(110)-oriented silicon with hydrogen surface termination outside the reaction site, band of the bend of SiH bonded to three Si (the lower in wavenumber of 2 such; one mode per cell) at the reacting site before the step SiH3CH3(g) → SiH2CH3* + H* (at two bonded surface atoms (bare Si and bare Si)), slab model with a cell area of 1.3 nm² by DFT (PBEsol) (remark: not checked against measurements; rough, from few k-points) => infrared band strength per cell, summed over the two in-plane axes 70 km/mol